Computed values

With r²SCAN, we obtain for CaPtBN [#129] a bulk elastic modulus of 151 GPa.
With HSE06+D3(BJ), we obtain for ZrVS4 [Cm] a bulk elastic modulus of 49 GPa.
Calculations on Ir2Cu2Ag [C2/m] with GGA-PBEsol (remark: doubtful: it relaxed to a cell whose proportions differ from the given one's by over 8%) yield a bulk elastic modulus of 218 GPa.
With PET-OMat-S (machine-learned potential), we obtain for Mo3Ni [Pm-3n] a bulk elastic modulus of 238 GPa.